DFT results

Calculations on the reaction TaCl* + H* → Ta* + HCl* on Si-terminated TaSi2(10-12) with rev-vdW-DF2 yield a length of the breaking Ta-Cl bond in the transition state of 4.30 angstrom, a Cl–H distance in the transition state, forming bond of 1.51 angstrom, a ν_imag of the transition state (magnitude, slab frozen) of 582 1/cm, a net adsorbate charge at the transition state from Bader analysis of 0.32 e and a zero-point vibrational energy correction to the forward reaction barrier of -0.10 eV.